First-principles data

Calculations on cubic HoNiSb(110) with a hexagonal Ru(101̄0) overlayer with r2SCAN+rVV10 (remark: this method failed a lab check: work of separation) yield an ideal work of separation of 3.52 J m⁻². Calculations on BAs(110) with a NbO overlayer with r²SCAN yield an interface energy of -0.51 J m⁻². Calculations on the orthorhombic Cu₃Al(001)/tetragonal Ca₃BN₃(110) contact with r2SCAN+rVV10 with HSE06 band edges (remark: this method failed a lab check: a barrier's change between two metals on one substrate) yield an electron barrier height of 0.49 eV and a hole barrier height of 0.80 eV. With r2SCAN+rVV10, we obtain for F-43m NiMnSb(100) on Fm-3m SrPo(100) a shortest film–substrate distance of 2.61 Å and an interfacial dipole of 0.91 eV. Calculations on P63/mmc GaS(0001) on C2/m HgCdO2(100) with r2SCAN+rVV10 yield an ideal work of separation of 0.41 J m⁻², a shortest film–substrate distance of 3.05 Å and an interfacial dipole of -0.14 eV. Calculations on trigonal Li₂ZrF₆(101̄0) with a cubic CoAl(110) overlayer with r2SCAN+rVV10 (remark: this method failed a lab check: work of separation) yield an ideal work of separation of 0.30 J m⁻². With HSE06 with spin–orbit coupling, we obtain for the InSb0.4375As0.5625–Zn0.5625Cd0.4375S0.0625Te0.9375 heterointerface (substrate: InSb0.4375As0.5625(110)) (remark: a layer has next to no gap; this method failed a lab check: barrier for electrons) a band offset CBM(Zn₀.₅₆₂₅Cd₀.₄₃₇₅S₀.₀₆₂₅Te₀.₉₃₇₅) − CBM(InAs₀.₅₆₂₅Sb₀.₄₃₇₅) of 0.950 eV. Calculations on tetragonal CuAlTe₂(110) grown on tetragonal AlInAs₂(112) [zincblende (110)], lattice match 2 with r2SCAN+rVV10 (remark: not checked against measurements) yield a band offset VBM(CuAlTe₂) − VBM(AlInAs₂) of 0.45 eV and a band offset CBM(CuAlTe₂) − CBM(AlInAs₂) of 0.89 eV. Calculations on GaSe on MoSeS with r2SCAN+rVV10 with HSE06 band edges (remark: this method failed a lab check: barrier for holes) yield a band offset VBM(MoSeS) − VBM(GaSe) of 0.059 eV. With a dielectric-dependent hybrid with spin–orbit coupling, we obtain for the KTaO3–AgNb0.25Ta0.75O3 heterointerface (substrate: AgNb0.25Ta0.75O3(001)) (remark: this method failed a lab check: barrier for electrons) a band offset CBM(AgTa₀.₇₅Nb₀.₂₅O₃) − CBM(KTaO₃) of -0.176 eV. With r2SCAN+rVV10, we obtain for P-4m2 InGaSb2(112) [zincblende (110)] on Ia-3 Y2O3(110) an ideal work of separation of 0.53 J m⁻², a shortest film–substrate distance of 1.87 Å and an interfacial dipole of 1.41 eV. Calculations on an a-Y₀.₉La₀.₁O₁.₂₉N₀.₁₄/SiGe stack with dielectric-dependent PBE0 (remark: a learned potential made the glass; this method failed its lab check) yield a computed dielectric film band gap (E_g) of 4.322 eV.